[r2SCAN meta-GGA] SrS2O7 [Pa-3, no. 205]: net spin moment = 0.00 μB per atom
[r²SCAN+rVV10] W5N6 [P63/mcm]: net spin moment = 0.00 μB per atom
[r2SCAN meta-GGA] Ti13C12 [R-3, no. 148]: net spin moment = 0.00 μB per atom
[r2SCAN meta-GGA] sillenite-type Bi12SiO20: net spin moment = 0.00 μB per atom
[HSE06 hybrid DFT] Cu2MgIn2S5 [Cm, no. 8]: net spin moment = 0.00 μB per atom
[r2SCAN meta-GGA] Ca4In7RhO16 [Pm]: net spin moment = 0.00 μB per atom
[r2SCAN meta-GGA] LaCuAsO [P4/nmm, no. 129]: net spin moment = 0.00 μB per atom
[r²SCAN+U+rVV10] CsMoReO7 [Cc, no. 9]: net spin moment = 0.00 μB per atom
[r2SCAN meta-GGA] MgNi2Ge [Pnma]: net spin moment = 0.00 μB per atom
[r2SCAN meta-GGA] HoNbO4 [C2/c, no. 15] (remark: 4f moments left out): net spin moment = 0.00 μB per atom
[DFT (PBEsol)] rock-salt SnSe: net spin moment = 0.00 μB per atom
[r²SCAN+rVV10] KNbO2 [P-6m2, no. 187]: net spin moment = 0.00 μB per atom
[r²SCANh] LiAlGeO4 [P4122, no. 91]: net spin moment = 0.00 μB per atom
[r2SCAN meta-GGA] Hf5Zr3N2 [Ibam] (remark: the magnetic order is undecided): net spin moment = 0.04 μB per atom
[HSE06 hybrid DFT] LiGeIrO4 [P4122]: net spin moment = 0.00 μB per atom
[HSE06 hybrid DFT] VBO4 [I-4, no. 82]: net spin moment = 0.00 μB per atom